Computed values

scandium aluminum niobium telluride ScAlNb₂Te₆ [P3̄m1] | r²SCAN+rVV10 | ρ: 6.59 g/cm³ | energy relative to the most stable decomposition products: 194 meV/atom | cohesive energy: 4.24 eV per atom | DOS(EF): 0.37 per eV per atom
iron vanadium sulfide Fe₂VS₄ [C2] | r²SCAN+rVV10 | ρ: 4.29 g/cm³ | energy relative to the most stable decomposition products: 74 meV/atom | cohesive energy: 4.61 eV per atom
CuGaO [C2/m] | DFT (r2SCAN) | ρ: 7.24 g/cm³ | energy relative to the most stable decomposition products: 64 meV/atom | cohesive energy: 4.33 eV per atom | DOS(EF): 0.12 per eV per atom
KNO₃ phase IV [Pnma] | DFT (r2SCAN) | ρ: 2.40 g/cm³ | cohesive energy: 3.89 eV per atom [experimental value: density 2.1 g/cm³ (niter, orthorhombic), cohesive energy 3.7396 eV per atom (enthalpy of atomisation at 298 K)]
scrutinyite-type SnO₂, non-spin-polarized | r²SCAN+U+rVV10 | ρ: 7.08 g/cm³ [experimental value: SnO2 (cassiterite, P42/mnm): density 6.95 g/cm³ (single crystal)]
tin iridium oxide Sn₂IrO₆ [Pnnm] | r²SCAN+rVV10 | ρ: 8.36 g/cm³ | energy relative to the most stable decomposition products: 66 meV/atom | cohesive energy: 5.08 eV per atom | DOS(EF): 0.09 per eV per atom
intermetallic Y₅Pt₂Bi [Amm2] | DFT (r2SCAN) | ρ: 7.73 g/cm³ | energy relative to the most stable decomposition products: 212 meV/atom | cohesive energy: 5.10 eV per atom | DOS(EF): 0.48 per eV per atom
intermetallic TiNbMnNi [F4̄3m] | DFT (r2SCAN) | ρ: 7.65 g/cm³ | cohesive energy: 4.86 eV per atom | DOS(EF): 0.544 per eV per atom
tin tungsten oxide Sn₂WO₇ [Pmma] | r²SCAN+rVV10 | ρ: 6.55 g/cm³ | energy relative to the most stable decomposition products: 179 meV/atom | cohesive energy: 5.45 eV per atom
intermetallic Hf₃In₂Ga [P6₃/mmc] | DFT (r2SCAN) | ρ: 10.86 g/cm³ | energy relative to the most stable decomposition products: 190 meV/atom | cohesive energy: 4.64 eV per atom | DOS(EF): 0.61 per eV per atom
niobium tungsten sulfide NbWS₄ [Pmma] | r²SCAN+rVV10 | ρ: 5.94 g/cm³ | cohesive energy: 5.63 eV per atom | DOS(EF): 0.384 per eV per atom
platinum gold zirconium oxide Pt₂Au₂ZrO₅ [Pmn2₁] | DFT (r2SCAN) | ρ: 11.98 g/cm³ | energy relative to the most stable decomposition products: 104 meV/atom | cohesive energy: 5.12 eV per atom | DOS(EF): 0.21 per eV per atom
sodium silver selenide NaAgSe [P4/nmm] | DFT (r2SCAN) | ρ: 5.36 g/cm³ | energy relative to the most stable decomposition products: -20 meV/atom | cohesive energy: 2.90 eV per atom
titanium vanadium nitride Ti₂V₃N₅ [C2/m] | DFT (r2SCAN) | ρ: 5.73 g/cm³ | energy relative to the most stable decomposition products: 42 meV/atom | cohesive energy: 6.28 eV per atom | DOS(EF): 0.10 per eV per atom
scandium niobium oxide Sc₂NbO₅ [P1] | DFT (r2SCAN) | ρ: 4.61 g/cm³ | energy relative to the most stable decomposition products: 89 meV/atom | cohesive energy: 6.98 eV per atom
CaGe2Bi2 [P21/m] | DFT (r2SCAN) | ρ: 6.66 g/cm³ | energy relative to the most stable decomposition products: 82 meV/atom | cohesive energy: 3.18 eV per atom | DOS(EF): 0.16 per eV per atom
tin molybdenum oxide Sn₃MoO₆ [P2₁/c] | r²SCAN+rVV10 | ρ: 6.23 g/cm³
molybdenum silver silicide Mo₃Ag₂Si₅ [P4/nmm] | DFT (r2SCAN) | ρ: 7.48 g/cm³ | energy relative to the most stable decomposition products: 44 meV/atom | cohesive energy: 4.92 eV per atom | DOS(EF): 0.20 per eV per atom
Hg₃AsS₄Cl [P6₃mc] | r²SCAN+rVV10 | ρ: 6.43 g/cm³ | energy relative to the most stable decomposition products: 7 meV/atom | cohesive energy: 2.44 eV per atom
calcium scandium sulfide CaSc₂S₄ [Cmcm] | DFT (r2SCAN) | ρ: 2.95 g/cm³ | cohesive energy: 5.40 eV per atom
SrNbVO6 [P212121] | r²SCAN+rVV10 | ρ: 4.87 g/cm³ | energy relative to the most stable decomposition products: 27 meV/atom | cohesive energy: 6.41 eV per atom
zirconium cobalt germanide ZrCo₃Ge₃ [Fmm2], non-spin-polarized | DFT (r2SCAN) | ρ: 8.45 g/cm³ | cohesive energy: 4.77 eV per atom | DOS(EF): 0.508 per eV per atom
TiCrCuAl [F-43m] | DFT (PBEsol) | ρ: 5.97 g/cm³ | energy relative to the most stable decomposition products: 286 meV/atom | DOS(EF): 1.33 per eV per atom
nickel vanadium oxide Ni₃VO₅ [P2/m] | r²SCAN+U | ρ: 5.69 g/cm³ | energy relative to the most stable decomposition products: 29 meV/atom
NiSi₂Sb [P3m1] | r²SCAN+rVV10 | ρ: 5.54 g/cm³ | energy relative to the most stable decomposition products: 46 meV/atom | cohesive energy: 4.56 eV per atom | DOS(EF): 0.25 per eV per atom
Sc2HfSi [I-4] | DFT (r2SCAN) | ρ: 5.94 g/cm³ | energy relative to the most stable decomposition products: 91 meV/atom | cohesive energy: 5.25 eV per atom | DOS(EF): 0.84 per eV per atom
NaMn₂NS [P4mm] | DFT (r2SCAN) | ρ: 3.50 g/cm³ | energy relative to the most stable decomposition products: 150 meV/atom | cohesive energy: 3.83 eV per atom
CoMn2O5 [Cc] | r²SCAN+U | ρ: 5.03 g/cm³ | energy relative to the most stable decomposition products: 13 meV/atom
K₅TiWO₂F₁₁ [Cm] | DFT (r2SCAN) | ρ: 3.14 g/cm³ | cohesive energy: 4.75 eV per atom
lithium iron oxide Li₂FeO₃ [P2₁/c] | r²SCAN+U | ρ: 3.88 g/cm³ | energy relative to the most stable decomposition products: -1 meV/atom
hafnium oxide Hf₃O [R3̄c] | DFT (PBEsol) | ρ: 13.66 g/cm³ | energy relative to the most stable decomposition products: -10 meV/atom | DOS(EF): 0.28 per eV per atom
gadolinium vanadium oxide Gd₂VO₅ [Pnma] | r²SCAN+U | ρ: 6.72 g/cm³ | energy relative to the most stable decomposition products: -3 meV/atom